DFT results

2H-WSe2 in P63/mmc, vacancy of W next to interstitial H, 2H polytype, at the measured lattice, charge -2, Cs but nearly C2v symmetry, local vibrational mode: the highest of 3
functional: PBEsol
harmonic vibrational frequency: 1198 cm-1

bare Pt(111), C atom (in CH3; bonded to 3 H, and to Pt of the surface) of the adsorbed product of the step SiMe3* → SiMe2* + Me* (earlier: SiMe3(NMe2) dissociates at its bond to NMe2), coverage 0.94 per nm²
functional: RPBE ΔSCF on r²SCAN+rVV10 geometries
remark: not checked against measurements; the program warned about the relaxation's electronic state; the product may have lower forms
core-level C 1s binding-energy shift (relative to C bonded to 3 H and Si in gaseous SiMe3(NMe2), after adding the adsorbate-free surface's work function): -0.92 eV

one adsorbed Re atom on an Mo(110) substrate
functional: transition-state theory on RPBE with r²SCAN+rVV10's prefactor
remark: the same calculation in r2SCAN+rVV10 missed its lab check on barriers
surface-diffusion hop rate per path, lowest-barrier direction, 25 °C: 0.28 s⁻¹
surface-diffusion hop rate per path, lowest-barrier direction, 100 °C: 100 s⁻¹
surface-diffusion hop rate per path, lowest-barrier direction, 250 °C: 81000 s⁻¹
surface-diffusion hop rate per path, lowest-barrier direction, 400 °C: 3.3e+06 s⁻¹

freestanding ZrO₂ membrane with (011) faces and 8 cation layers, derived from the polar oIII polymorph (Pca2_1), spontaneous polarization along c, positive termination gains 1 F⁻ and negative termination gains 1 H⁺, both per 38 Å²
functional: HSE06 on r²SCAN+rVV10 geometries
remark: not checked against measurements; the bare film is only metastable; sensitive to the arrangement of H
IP − IP_bare (each from the bulk valence band edge and averaged over both faces): 1.16 eV

SiO₂(101) (α-cristobalite, 4.9 single silanols/nm²), band of the skeletal bend at CH bonded to two C and Ir (mixed with the antisymmetric Ir-C stretch of CH bonded to two C and Ir; skeletal bend at Ir bonded to four C and O; the 4th highest in wavenumber of 4 such; one mode per cell) at the reacting site after the step O-H* + Ir(MeCp)(chd) → O-Ir(chd)* + MeCpH (chd = 1,3-cyclohexadiene), slab model with a cell area of 1.6 nm²
functional: r²SCAN+rVV10
remark: such values missed their lab check in r2SCAN+rVV10; the product may have lower forms
harmonic frequency: 451 cm-1
harmonic frequency ω of the deuterated analog (D for H): 410 cm-1

adsorbed HF + adsorbed O → adsorbed OH + adsorbed F over Rh(100)
functional: RPBE//rev-vdW-DF2
remark: not checked against measurements
reaction energy with each species adsorbed separately: -0.36 eV

amorphous-phase Na₂Si₂O₅, reaction Na-O + H2 → Na-H + H-O of one molecule with one Na-O bond, one representative site: d(Na–O) = 2.24 Å, attacked Na neighbors 5 O, leaving O neighbors 1 Si + 3 Na, ∠Na–O–X = 86°, 116°, 120° from this bond
functional: transition-state theory on r²SCAN+rVV10
remark: not checked against measurements; a learned potential made the glass; other bonds change too; the search is unsure in glasses with a metal; rough, as the saddle's unstable mode wasn't resolved; the attacked bond doesn't fully break; no tunnelling or back reaction
log10 of the rate constant in s⁻¹ from the pre-reaction complex at 400 °C: 5.9
log10 of the rate constant in s⁻¹ from the pre-reaction complex at 900 °C: 8.0

monoclinic HfO2 in P21/c, Ba on Hf's site
functional: DD-RSH-CAM
remark: a charge may not be stable; a further charge may be stable
q_max (stable charge states): 3 e

C in Fd-3m, substitutional Cr dopant (Cr_{C}), charge -1, spin 1/2, about D2d symmetry, nucleus: Cr with 12 C at 1.78 to 2.57 Å, part of the defect and with the most spin
functional: DD-PBE0 on HSE06 geometries
local spin population from Voronoi analysis: 0.935 electrons

amorphous oxide of In and Ga in the atomic ratio 3:1, O atom (of a hydroxyl; neighbours In at 2.29 Å (which has 6 O), In at 2.40 Å (6 O), In at 2.44 Å (6 O); H at 0.981 Å; 0.98 Å from the defect) at interstitial H (charge +1; as a hydroxyl; nearest metals In at 2.5 Å, In at 2.7 Å, In at 2.9 Å, In at 3.2 Å and In at 3.3 Å)
functional: LAK with a full core hole on r²SCAN geometries
remark: such values missed their lab check; a learned potential made the glass
change in oxygen K-edge X-ray absorption onset energy from that of the same atom without the defect: 1.91 eV
E_centroid(with defect) − E_centroid(without defect) for the same atom's O K-edge absorption: 1.25 eV

In3AlAs4 in P-43m, interstitial Ag, an ordered alloy, with the pure elements as reservoirs
functional: rev-vdW-DF2 with HSE06 band edges
remark: a lower state may be missing; not checked against measurements
defect formation energy with EF halfway between the VBM and CBM: 1.16 eV
energetically most favorable charge state, Fermi level halfway between VBM and CBM: 1 e

B diffusion along the coincidence interface of Mo(110) with β-Si3N4(0001), matched at 15:2 surface cells, rotated by 19.5°, Si3N4 strained by 3.6% and 1.5%
functional: r²SCAN
remark: this method missed its lab check; an idealized interface; some host atoms leave their sites in the lowest form
activation enthalpy of diffusion in the [-111] direction, including any defect formation enthalpy: 2.25 eV
activation enthalpy of diffusion in the [1-12] direction, including any defect formation enthalpy: 1.97 eV
change in diffusion activation energy from bulk to boundary (direction of lowest activation energy): 0.68 eV
ΔQ + E_seg for the direction of lowest activation energy, with ΔQ = Qgb − Q_bulk: -1.48 eV